Simulation summary

Al₂Ga₆N₅P₃ (Cm), neutral Cu in an interstitial position (Cuᵢ), 32-atom supercell, referenced to the pure elements by r2SCAN => ΔE_f 2.85 eV
PdNiCuSn (I-4m2) by HSE06 => electronic density of states near the Fermi level (within about 0.4 eV) 0.326 states/eV per atom
Rh2O3(II)-type Fe2O3 (Pbcn) by BEEF-vdW (remark: doubtful: the moment doesn't fit the electron count, so bands are partly filled on this k-mesh) => maximum local spin moment 3.496 μB; vs experimental value: Fe2O3 (α, corundum, R-3c): ordered moment 5 μB (for Fe)
Ba4BiSe2 (I41/amd), neutral Bi interstitial, 28-atom cell, from the pure elements by AM05 (remark: doubtful: it includes the strain energy of another functional's geometry) => ΔE_f -2.23 eV
LuHOSe (P21/m), (100) surface, 10.1 Å film by optPBE-vdW => ionization energy 5.36 eV
(100)-oriented PS₂Sc₄Si surface (I4̄m2), 7.9 Å thick film by r2SCAN+rVV10 (remark: doubtful) => electronic density of states near the Fermi level (within about 0.2 eV) 0.280 states/eV per atom
Hg₃PbTe₄ (P4̄3m), In-on-Pb substitution (In(Pb)), 1-in-4 replacement by r2SCAN (remark: doubtful) => energy of substitution -0.52 eV
(110)-oriented LaPd₂Sn₂ surface (C2/m), 13.0 Å thick film by PBEsol => surface energy per unit area 1.18 J m-2
ordered SnSi₂.₅Ge₀.₅C (Cm) by PET-OMAD-S (machine-learned potential) => G_Hill 31.57 GPa, Young's modulus E in the Hill approximation 84.33 GPa, highest phonon frequency at q = 0 for the cell used in the calculation 852.1 1/cm, Poisson's ratio (Voigt–Reuss–Hill average) 0.336, polycrystalline longitudinal sound velocity 5.369 km/s, transverse wave speed c_T in a polycrystalline solid 2.670 km/s
Cu3PS4 (Pmn21), Hf substituting for Cu (site 1 of 2), 1 in 12 by mTASK => total spin moment m_s of the cell 1 μB, maximum local spin moment 0.304 μB
BaO₈Tl₂W₂ (R3̄m) by HSE06 (remark: doubtful: two programs disagree under PBEsol) => formation enthalpy -2.09 eV/atom
(101̄0)-oriented Ga₂LaNi₂Sc surface (P3̄m1), 7.4 Å thick film by SOGGA => calculated band gap 0.00 eV
(100)-oriented CoGeSiTi surface (Pmn2₁), 3.8 Å thick film by v2-sregTM => electron work function 4.68 eV
CaPPt₃ (C2/m), neutral Pt vacancy (V(Pt)) (9-fold site), 30-atom supercell, referenced to the pure elements by r2SCAN+SOC (remark: doubtful: it includes the strain energy of another functional's geometry) => ΔE_f 0.83 eV
MoTa₄, (001) film, approximately 8 Å thick, {100} in cubic notation, with zirconium replacing the outermost tantalum by rVV10 => electron work function 3.97 eV
As₆In₇P (P1), Sb-on-As substitution (Sb(As)) (site 2 of 6), 1-in-12 replacement by r2SCANh => calculated largest spacing between adjacent energy levels near the Fermi level 0.580 eV, calculated electronic gap between occupied and empty levels 0.580 eV